## a free-standing (011) film of 8 cation layers cut from polar orthorhombic (Pca21) HfO2, polar axis c, at +1.5% biaxial strain, with 1 × (OH⁻ added on the positive face and H⁺ added on the negative face) per 38 Å² cell
r²SCAN+rVV10 results
remark: not checked against measurements; the bare film is only metastable
E_ads per charge pair put on the faces of the bare film by taking up H2O (negative if favourable): -2.883 eV

## substrate-free Hf0.5Zr0.5O2 film with a thickness of 8 cation layers, cut parallel to the (011) plane of the polar Pca21 crystal, 1 NH3 adsorbed for every 37 Å² of each face, alternately stacked Hf and Zr planes, polar direction parallel to c
LDA on r²SCAN+rVV10 geometries results
remark: not checked against measurements; includes the effect of the field from its faces' net charge; the bare film is only metastable; it may have no barrier to the lower form; only metastable
ΔE per adsorbed NH3 with respect to the clean film (negative when adsorption is favored): -1.539 eV

## substrate-free ZrO2 film with a thickness of 6 cation layers, cut parallel to the (001) plane of the polar Pca21 crystal, [001] polar axis, two-sided H2O adsorption, 1 per side per 27 Å² cell, sides defined by the as-cut polarization
LDA on r²SCAN+rVV10 geometries results
remark: the same calculation in r2SCAN+rVV10 missed its lab check; the film left that phase as it relaxed, and what it became depends on the search; rough, as the bare film leaves this phase
ΔE per adsorbed H2O with respect to the clean film (negative when adsorption is favored): -2.163 eV

## isolated AlN(0001) slab of 6 cation planes built from the P6_3mc wurtzite phase, 2×2 slab, positive and negative faces covered with NH2⁻ and H⁺, respectively, at 1 per 33 Å² each
PBEsol on r²SCAN+rVV10 geometries results
remark: not checked against measurements; unsure, as the film's gap is nearly or fully closed in r2SCAN+rVV10; without spin, though a triplet is lower in r2SCAN+rVV10; includes the effect of the field from its faces' net charge; the bare film is only metastable; it may have no barrier to the lower form; only metastable
E_ads per charge pair put on the faces of the bare film by taking up NH3 (negative if favourable): -5.036 eV